r²SCAN gives BaSrTh2Sc4Pt2Ge2N2 (P4/nmm) a mass density of 7.68 g cm⁻³, an energy relative to the most stable decomposition products of 30 meV atom⁻¹, a crystal binding energy relative to isolated atoms of 5.61 eV/atom and a density of states at the Fermi level of 0.38 per eV per atom.
r²SCAN gives CsCuThSe3 (Cmcm) a mass density of 5.93 g cm⁻³, an energy relative to the most stable decomposition products of -93 meV atom⁻¹ and a crystal binding energy relative to isolated atoms of 4.59 eV/atom.
r²SCAN predicts that TlAgS (Pnma) has a mass density of 7.84 g cm⁻³, an energy relative to the most stable decomposition products of 12 meV atom⁻¹ and a crystal binding energy relative to isolated atoms of 2.92 eV/atom.
r²SCAN predicts that K4Ta2Se9 (P2/c) has a mass density of 3.91 g cm⁻³ and a crystal binding energy relative to isolated atoms of 3.86 eV/atom.
r²SCAN predicts that Ba3ScPt2Zn2O3 (P4/mmm) has a mass density of 7.72 g cm⁻³, a crystal binding energy relative to isolated atoms of 4.96 eV/atom and a density of states at the Fermi level of 0.13 per eV per atom.
r²SCAN predicts that Mg9W12(OH)2S24Br16 (P3) has a mass density of 5.11 g cm⁻³, an energy relative to the most stable decomposition products of 15 meV atom⁻¹ and a crystal binding energy relative to isolated atoms of 4.55 eV/atom.
r²SCAN gives FeScTe (F-43m) a mass density of 6.51 g cm⁻³, an energy relative to the most stable decomposition products of 513 meV atom⁻¹, a crystal binding energy relative to isolated atoms of 4.04 eV/atom and a density of states at the Fermi level of 0.47 per eV per atom.
r²SCAN predicts that MgZn2Be2Te5 (C2) has a mass density of 4.99 g cm⁻³, an energy relative to the most stable decomposition products of 25 meV atom⁻¹ and a crystal binding energy relative to isolated atoms of 2.96 eV/atom.
PBEsol gives PrYPt (Pnma) a mass density of 9.23 g cm⁻³ and a density of states at the Fermi level of 0.87 per eV per atom.
r2SCAN+rVV10 predicts that silver gallium ditelluride (Pna21) has a mass density of 5.95 g cm⁻³, an energy relative to the most stable decomposition products of -21 meV atom⁻¹ and a crystal binding energy relative to isolated atoms of 3.10 eV/atom. Experiment gives AgGaTe2 (I-42d) a cohesive energy of 2.81 eV per atom (mass spectrometry). Experiment gives AgGaTe2 (chalcopyrite, I-42d) a density of 6.05 g/cm³ (X-ray).
r²SCAN gives PdCu3 (P63/mmc) a mass density of 9.96 g cm⁻³, an energy relative to the most stable decomposition products of 11 meV atom⁻¹, a crystal binding energy relative to isolated atoms of 4.04 eV/atom and a density of states at the Fermi level of 0.35 per eV per atom.
r²SCAN gives Sc11V8C19 (R3m) a mass density of 4.25 g cm⁻³, an energy relative to the most stable decomposition products of 172 meV atom⁻¹, a crystal binding energy relative to isolated atoms of 6.43 eV/atom and a density of states at the Fermi level of 0.35 per eV per atom.